DFT results

Task: estimate the rev-vdW-DF2//r2SCAN+rVV10 result for the reaction [C6H5N]H* + Ru(acac)3 → [C6H5N]Ru(acac)2* + Hacac (Ru(acac)3 = tris(acetylacetonato)ruthenium) at a full inhibitor layer of aniline (bound by aniline → C6H6N* + ½ H2; 1.9 per nm²) on bare Ru(0001) surface (A = 1.57 nm² per cell) (remark: not checked against measurements; the top may be a constrained point on the way into the layer).
Answer: ΔE$_{TS}$ (vs. separated reactants) -0.13 eV and ΔE‡ (from the adsorbed state) 0.75 eV

Q: What does transition-state theory on HSE06-D3(BJ)//r2SCAN+rVV10 give for the reaction GaCl3 → GaCl2* + Cl* at a full inhibitor layer of aniline (bound by aniline + OH* → C6H6N* + H2O; 4.2 per nm²) on amorphous HfO$_2$ with 6.7×10¹⁴ OH/cm² (cell footprint 1.19 nm², gas pressure set to 10 Pa) (remark: not checked against measurements; from a constrained structure, not a true saddle; one patch of a glass that a learned potential made; the constraint may raise the top; with estimated vibrations)?
A: The log10 of the surface reaction rate constant relative to the adsorbed state, k in s⁻¹, T = 250 °C is 3.5.

Q: What does transition-state theory on optB88-vdW//r2SCAN+rVV10 give for the reaction C4H9S* + H2 → BuSH + H* at a full inhibitor layer of butanethiol (bound by BuSH → C4H9S* + ½ H2; 6.1 per nm²) on bare W(110) surface (cell footprint 1.48 nm², gas pressure set to 10 Pa) (remark: r2SCAN+rVV10 missed its lab check on layers' densities and losses; a higher saddle may lie on the way; a lower path may exist; the loss may only thin the layer)?
A: The common logarithm of the net per-site reaction rate in s⁻¹ at 150 °C, competition from other reactions ignored is -19.8, the common logarithm of the net per-site reaction rate in s⁻¹ at 250 °C, competition from other reactions ignored is -14.4, the common logarithm of the net per-site reaction rate in s⁻¹ at 350 °C, competition from other reactions ignored is -10.8 and the common logarithm of the net per-site reaction rate in s⁻¹ at 450 °C, competition from other reactions ignored is -8.3.

Task: estimate the HSE06-D3(BJ)//r2SCAN+rVV10 result for the reaction [C8H17O3P]H* + Hf(NMe2)4 → [C8H17O3P]Hf(NMe2)3* + HNMe2 (Hf(NMe2)4 = tetrakis(dimethylamido)hafnium) at a full inhibitor layer of octylphosphonic acid (bound by OctPO3H2 + OH* → PC8H18O3* + H2O; 4.1 per nm²) on amorphous SiO$_2$ with 4.1×10¹⁴ OH/cm² (A = 1.45 nm² per cell) (remark: not checked against measurements; a product has no bond to the surface, and might desorb; one patch of a glass that a learned potential made; the slab has a lower form).
Answer: reaction energy to the adsorbed products, relative to the separated reactants 1.34 eV

Task: estimate the transition-state theory on rev-vdW-DF2//r2SCAN+rVV10 result for MoCl5 adsorbed on a full inhibitor layer of octylphosphonic acid (bound by OctPO3H2 → PC8H18O3* + ½ H2; 5.0 per nm²) on clean TiN(100) surface (A = 1.78 nm² per cell) (remark: not checked against measurements; the adsorbed precursor is ionized, so this holds only at about one per cell; with estimated vibrations).
Answer: Arrhenius desorption activation energy of the intact molecule at 400 °C 0.73 eV, log10 of the first-order rate constant for molecular desorption in s⁻¹ at 250 °C 9.8, log10 of the first-order rate constant for molecular desorption in s⁻¹ at 400 °C 11.4 and log10 of the first-order rate constant for molecular desorption in s⁻¹ at 550 °C 12.4